First-principles data

Q: What does r2SCAN+rVV10 give for tetragonal MgCd2ZnTe4 in I-42m?
A: The mass per unit volume is 5.26 g/cm³, the decomposition energy ΔEd (compound minus competing phases) is 9 meV/atom and the atomization energy per atom is 2.66 eV/atom.

Task: estimate the r2SCAN+U result for tetragonal CsNiO2 in I-42d.
Answer: mass per unit volume 5.27 g/cm³ and decomposition energy ΔEd (compound minus competing phases) 79 meV/atom

Q: What does r2SCAN give for tetragonal PdPtSe2 in P42/m?
A: The mass per unit volume is 9.52 g/cm³, the decomposition energy ΔEd (compound minus competing phases) is 5 meV/atom and the atomization energy per atom is 4.10 eV/atom.

Task: estimate the r2SCAN+U result for rhombohedral Ni13IrO14 in R-3.
Answer: mass per unit volume 7.50 g/cm³ and density of states at the Fermi energy 0.161 per eV per atom

Task: estimate the r2SCAN+rVV10 result for Ca3AsN in Pnma.
Answer: mass per unit volume 3.30 g/cm³, decomposition energy ΔEd (compound minus competing phases) -139 meV/atom and atomization energy per atom 4.24 eV/atom

Task: estimate the r2SCAN+rVV10 result for triclinic Ti(IO3)4 in P-1.
Answer: mass per unit volume 5.03 g/cm³, decomposition energy ΔEd (compound minus competing phases) -12 meV/atom and atomization energy per atom 3.49 eV/atom
When Ti(IO3)4 (phase not stated) is measured, the density is 4.08 g/cm³ (305 K, pycnometry).

Q: What does r2SCAN give for orthorhombic HfAu3 in Pmmn?
A: The mass per unit volume is 17.78 g/cm³, the decomposition energy ΔEd (compound minus competing phases) is -11 meV/atom, the atomization energy per atom is 4.66 eV/atom and the density of states at the Fermi energy is 0.41 per eV per atom.

Task: estimate the r2SCAN+rVV10 result for orthorhombic Ti3Si3TeSe2 in Cmm2.
Answer: mass per unit volume 5.26 g/cm³, decomposition energy ΔEd (compound minus competing phases) 13 meV/atom, atomization energy per atom 4.98 eV/atom and density of states at the Fermi energy 0.20 per eV per atom

Task: estimate the r2SCAN result for La47HfAl16 in I4/mmm.
Answer: mass per unit volume 6.03 g/cm³, decomposition energy ΔEd (compound minus competing phases) 50 meV/atom, atomization energy per atom 4.10 eV/atom and density of states at the Fermi energy 1.16 per eV per atom

Q: What does r2SCAN give for orthorhombic CaPt in Cmcm?
A: The mass per unit volume is 8.56 g/cm³, the atomization energy per atom is 4.82 eV/atom and the density of states at the Fermi energy is 0.132 per eV per atom.

Q: What does r2SCAN give for Pb2Sc12N8S3 in P-6m2?
A: The mass per unit volume is 5.31 g/cm³, the decomposition energy ΔEd (compound minus competing phases) is 43 meV/atom, the atomization energy per atom is 5.95 eV/atom and the density of states at the Fermi energy is 0.21 per eV per atom.

Task: estimate the r2SCAN result for cubic Ce3N4 in I-43d.
Answer: mass per unit volume 7.77 g/cm³, decomposition energy ΔEd (compound minus competing phases) 85 meV/atom and atomization energy per atom 5.94 eV/atom

Q: What does r2SCAN give for rhombohedral Tl4RhNb3O14 in R-3m?
A: The mass per unit volume is 8.22 g/cm³, the decomposition energy ΔEd (compound minus competing phases) is 52 meV/atom and the atomization energy per atom is 5.11 eV/atom.

Task: estimate the r2SCAN+rVV10 result for orthorhombic Na2CuVS4 in Fddd.
Answer: mass per unit volume 2.88 g/cm³, decomposition energy ΔEd (compound minus competing phases) 32 meV/atom and atomization energy per atom 3.98 eV/atom

Task: estimate the r2SCAN result for hexagonal NdMn6Ge6 in P6/mmm.
Answer: mass per unit volume 7.78 g/cm³, decomposition energy ΔEd (compound minus competing phases) 90 meV/atom and density of states at the Fermi energy 0.35 per eV per atom

Q: What does r2SCAN give for triclinic Bi16HgZr15O56 in P1?
A: The mass per unit volume is 7.38 g/cm³ and the atomization energy per atom is 5.66 eV/atom.